rVV10 predicts that rhombohedral C<sub>6</sub>H<sub>12</sub>N<sub>3</sub>OP (No. 160) (pressure: 8 GPa) has a hole mass (harmonic mean over directions) of 1.956 m_e.